{"compound": "Sc2Se", "system": "(100)-oriented film, about 7 Å thick, with In for the outermost Sc", "method": "PBEsol", "electron work function [eV]": 4.35}
{"compound": "SrMgSi", "space_group": "Pnma", "system": "(100) surface, 15.5 Å film", "method": "TASK", "CBM depth below vacuum [eV]": 3.72}
{"compound": "BaGdO3", "space_group": "R-3c", "system": "(10-10) surface, 5.3 Å film", "method": "HSE06", "ionisation energy [eV]": 5.35}
{"compound": "In4NAs2Sb", "space_group": "R3m", "system": "neutral In-site vacancy (VIn) (next to 1 As and 3 Sb), 32-atom cell, from the pure elements", "method": "r2SCAN+SOC", "remark": "doubtful: it includes the strain energy of another functional's geometry", "defect formation enthalpy ΔH_f [eV]": 1.51}
{"compound": "Ba2ZnNAs", "space_group": "P21/m", "system": "In incorporated on the Zn sublattice (InZn), 1 in 8", "method": "TM", "calculated widest DOS gap near the Fermi level E_F [eV]": 0.472, "calculated HOMO-LUMO gap [eV]": 0.000}
{"compound": "(11-20)-oriented Y4PtZn2Al surface", "space_group": "R-3m", "system": "12.4 Å film", "method": "BEEF-vdW", "electron work function [eV]": 3.71}
{"compound": "(11-20)-oriented YCuSi surface", "space_group": "P63/mmc", "system": "8.2 Å film", "method": "PBEsol", "surface energy σ [J/m²]": 1.80}
{"compound": "beta-SeO2", "method": "HSE06", "calculated widest DOS gap near the Fermi level E_F [eV]": 5.198, "calculated HOMO-LUMO gap [eV]": 5.198}
{"compound": "(11-20)-oriented Mg2YPd4Al surface", "space_group": "R-3m", "system": "6.8 Å film", "method": "HISS", "density of states within about 0.2 eV of the Fermi energy [states/eV per atom]": 0.346}
{"compound": "CaPdAl2Ge", "space_group": "Fmm2", "method": "rMS-RPBEl", "density of states within about 0.4 eV of the Fermi energy [states/eV per atom]": 0.261}
{"compound": "Sr2Ir", "system": "(110)-oriented film, about 8 Å thick", "method": "PBEsol", "electron work function [eV]": 2.86}
{"compound": "(110)-oriented Ir8Cu surface", "space_group": "I4/mmm", "system": "17.2 Å film", "method": "r2SCAN", "density of states within about 0.2 eV of the Fermi energy [states/eV per atom]": 1.147}